With r²SCAN, we obtain for Zr10Hg3Sb3 (P-62m) a shear modulus G of 59 GPa and a Young's modulus E of 151 GPa. Calculations on tungsten digermanide (#139) with r²SCAN yield a shear modulus G of 154 GPa and a Young's modulus E of 365 GPa.